Calculations on Fe substituting for Ni (12-fold site) in Ni4GeSi (space group P4mm) (1 in 16) with DFT-r2SCAN yield a mean density of states in a window of roughly ±0.4 eV centred on EF of 0.455 states/eV per atom.

Calculations on the neutral Ti vacancy (site 5 of 5) in monoclinic ZrTi7C4 (space group Pm, No. 6) (36-atom supercell, referenced to the pure elements) with DFT-HSE06 (remark: doubtful: it includes the strain energy of another functional's geometry) yield an energy of formation of 4.67 eV.

Calculations on CoSbS (space group P21/c) with DFT-r2SCAN (remark: doubtful: the average over energy may be far from the value at the Fermi level itself, and can even change the other way) yield a mean density of states in a window of roughly ±0.4 eV centred on EF of 0.185 states/eV per atom.

Calculations on the neutral Cu vacancy (next to 9 Cu, 2 La and 1 Ni) in triclinic LaNiCu11 (space group P-1, No. 2) (26-site supercell) with DFT-PBEsol yield a mean density of states in a window of roughly ±0.4 eV centred on EF of 0.399 states/eV per atom.

Calculations on substitutional Ag on the Au site in cubic TiAu2Al (space group Fm-3m, No. 225) (1 out of 16) with DFT-r2SCAN yield a length of lattice vector a of 6.413 Å, a ⟨dNN⟩ (dopant site, 8-fold coordination) of 2.830 Å and a volume change per atom of 0.058 %.

With r2SCAN+SOC, we obtain for the (111) face of cubic RhSn2 (space group Fm-3m, No. 225) (10.9 Å thick) a mean density of states in a window of roughly ±0.2 eV centred on EF of 0.577 states/eV per atom.

With OFR2, we obtain for substitutional Os on the Fe site in tetragonal ScCoFeSi2 (space group I-4m2, No. 119) (1 out of 5) (remark: doubtful: it includes the strain energy of another functional's geometry) a substitutional energy of 0.05 eV.

Calculations on the (110) face of tetragonal YAg8 (space group I4/mmm, No. 139) (12.4 Å thick) with r2SCAN+D3(BJ) yield a mean density of states in a window of roughly ±0.2 eV centred on EF of 0.433 states/eV per atom.

With DFT (LDA), we obtain for the (10-10) face of hexagonal MgYAl (space group P-62m, No. 189) (19.0 Å thick) (remark: doubtful: it includes the strain energy of another functional's geometry) an E_surf of 1.50 J/m2.

Calculations on the neutral K vacancy (10-fold site) in tetragonal K4W2OCl10 (space group I4/mmm, No. 139) (34-site supercell) with DFT (LDA) yield a mean density of states in a window of roughly ±0.4 eV centred on EF of 0.622 states/eV per atom.

With DFT-PBEsol, we obtain for the (11-20) surface of La2CoAlO6 (space group R-3) (5.4 Å film) a magnetic moment of 0.20 μB/atom.

With rSCAN, we obtain for RhAsP (space group P21) (remark: doubtful) a hole conductivity effective mass (directional harmonic mean) of 0.489 m₀.

Calculations on substitutional Sb on the Co site in cubic Co2FeAl (space group Fm-3m, No. 225) (1 out of 16) with OFR2 yield a mean density of states in a window of roughly ±0.4 eV centred on EF of 0.402 states/eV per atom, a spin polarisation near the Fermi level of -13.14 %, a net spin magnetization integrated over the cell of 41.85 μ_B and a maximum atom-resolved spin moment of 2.857 μ_B.

With DFT-r2SCAN, we obtain for monoclinic MgZr3Ni8 (space group Cm, No. 8) a length of lattice vector a of 8.394 Å, a lattice constant b of 4.846 Å and a unit-cell parameter c of 8.420 Å.

Calculations on monoclinic Zr6N5O (space group C2/m, No. 12) with DFT-HSE06 yield a mean density of states in a window of roughly ±0.4 eV centred on EF of 0.298 states/eV per atom.

With DFT-r2SCAN, we obtain for orthorhombic Au3Ga2Al (space group Pmmn, No. 59) a heat of formation of -0.24 eV/atom.

Calculations on orthorhombic Hf6MnZn5 (space group Immm, No. 71) with DFT-PBEsol yield a mean density of states in a window of roughly ±0.4 eV centred on EF of 0.485 states/eV per atom.

Calculations on the (101) face of tetragonal BaMg (space group P4/mmm, No. 123) (12.1 Å thick) with DFT-PBEsol yield a mean distance to the closest neighbouring atom of 3.564 Å, a film thickness t from the outermost nuclear positions of 9.374 Å and a shortest interatomic distance of 3.533 Å.

With DFT-r2SCAN, we obtain for substitutional W on the Ti site in rhombohedral Zr2Ti3Ir (space group R-3m, No. 166) (1 out of 12) a substitutional energy of 0.29 eV.

Calculations on a neutral Ge-on-Sn antisite (next to 3 Ge and 1 Sn) in Sn3Ge2Si2 (space group P1) (28-atom cell) with DFT-PBEsol yield an avg. 1NN radial relaxation around the defect (+ outward, − inward) of -0.132 Å and a largest displacement of a host atom of 0.165 Å.

With DFT-HSE06, we obtain for substitutional Te on the Sb site (site 2 of 4) in rhombohedral In3Ga2PSb4 (space group R3m, No. 160) (1 out of 16) (remark: doubtful: it includes the strain energy of another functional's geometry) a substitutional energy of 0.04 eV.

With DFT-r2SCAN, we obtain for a neutral Al-on-Ta antisite (site 1 of 3) in Ta6CrAlC4 (space group P-6m2) (48-atom cell, from the pure elements) an energy of formation of 1.97 eV.

With r2SCAN+D3(BJ), we obtain for substitutional Si on the Ga site in tetragonal AuZn4Ga (space group P4/mmm, No. 123) (1 out of 4) a mean density of states in a window of roughly ±0.4 eV centred on EF of 0.230 states/eV per atom.

Calculations on trigonal HfSn2S6 (space group P-31m, No. 162) with rVV10 yield a heat of formation of -0.83 eV/atom.

With DFT-PBEsol, we obtain for trigonal Cd2ZnSe3 (space group P31m, No. 157) a cell volume per atom of 26.1 A^3/atom.

With DFT-PBEsol, we obtain for Sn6S2SeTe3 (space group C2/m) an incompressibility of 53 GPa.

With PET-OMat-S (machine-learned potential), we obtain for hexagonal HfAuAl (space group P-6m2, No. 187) a lowest optical phonon frequency at Γ (imaginary shown as negative) of 76.55 cm⁻¹.

With DFT-HSE06, we obtain for monoclinic BaScAuSe3 (space group P21/m, No. 11) a computed min. direct gap of 1.062 eV.

With HISS+SOC, we obtain for the (100) face of alpha-La2WO6 (11.0 Å thick) an electron affinity (EA) of 3.71 eV.

Calculations on a neutral Ag-on-Al antisite (site 1 of 3) in rhombohedral AgAl6 (space group R-3m, No. 166) (28-atom supercell, Ag-rich conditions) with PET-MAD-S 1.6 (machine-learned potential) yield an energy of formation of -0.02 eV.

Calculations on a neutral Ag-on-Al antisite in cubic YAuAgAl (space group F-43m, No. 216) (32-atom supercell, referenced to the pure elements) with DFT (LDA) (remark: doubtful: it includes the strain energy of another functional's geometry) yield an energy of formation of 0.61 eV.

Calculations on the (110) surface of Zr5Ru (space group P4/mmm) (9.2 Å film) with PET-OMAD-S (machine-learned potential) yield an E_surf of 1.49 J/m2.